{"formula": "MoZrN2", "sg": "No. 123", "xc": "MACE-MPA-0 (machine-learned potential)", "bulk elastic modulus [GPa]": 283}
{"formula": "Ba5Mg", "sg": "C2/m", "xc": "HISS", "bulk elastic modulus [GPa]": 9}
{"formula": "LuAlB2O6", "sg": "R-3", "xc": "GGA-PBEsol", "bulk elastic modulus [GPa]": 184}
{"formula": "Cd4SSe2Te", "sg": "No. 123", "xc": "GGA-PBEsol", "bulk elastic modulus [GPa]": 67}